Computed values

cinnabar mercury telluride, (101̄0) surface plane, 10.9-Å-thick slab | DFT-PBE | mean nearest-neighbour distance: 2.753 Å | slab thickness between the outermost nuclei: 10.46 Å | minimum interatomic distance: 2.721 Å